Calculated properties

amorphous InGaZnO4 (cooled at 270 K/ps), O atom (bonded to 1 In, 1 Ga and 2 Zn; 3.67 Å from the defect) at an O vacancy (charge 0; the missing O was bonded to 1 In and 2 Zn; nearest metals Zn at 1.7 Å, Zn at 1.7 Å, In at 2.5 Å, Ga at 3.6 Å and Zn at 3.6 Å)
functional: DFT (r2SCAN)
remark: such values missed their lab check; a learned potential made the glass
¹⁷O quadrupolar coupling constant C_Q: 1.49 MHz
asymmetry parameter η of the electric field gradient tensor: 0.89

amorphous 1:4:1 indium-gallium-zinc oxide, O atom (bonded to 3 Ga at 1.88 to 2.02 Å), defect-free, quenched sample 1
functional: DFT (r2SCAN)
remark: such values missed their lab check; a learned potential made the glass
¹⁷O quadrupolar coupling constant C_Q: 4.50 MHz
asymmetry parameter η of the electric field gradient tensor: 0.46

a-InZnO (In:Zn = 1:2), O atom (neighbours Zn at 2.02 Å (which has 4 O), Zn at 2.06 Å (4 O), Zn at 2.09 Å (4 O), In at 2.12 Å (5 O); 2.34 Å from the defect) at an O vacancy (charge +2; the missing O was bonded to 3 In and 2 Zn; nearest metals Zn at 2.2 Å, In at 2.4 Å, In at 2.4 Å, Zn at 2.4 Å and In at 2.6 Å)
functional: DFT (r2SCAN)
remark: such values missed their lab check; a learned potential made the glass
¹⁷O quadrupolar coupling constant C_Q: 3.50 MHz
asymmetry parameter η of the electric field gradient tensor: 0.50

a-Ga<sub>2</sub>O<sub>3</sub>, O atom (bonded to 3 Ga; 2.55 Å from the defect) (the higher in coupling of 2 such) at an O vacancy holding one H (charge -1; as H on metal; the missing O was bonded to 3 Ga; nearest metals Ga at 1.6 Å, Ga at 1.9 Å, Ga at 2.4 Å, Ga at 3.2 Å and Ga at 3.5 Å)
functional: LAK on r2SCAN geometries
remark: such values missed their lab check; a learned potential made the glass; metals trap two of the electrons, and in HSE06 such forms are almost never as stable as charge +1
¹⁷O quadrupolar coupling constant C_Q: 5.78 MHz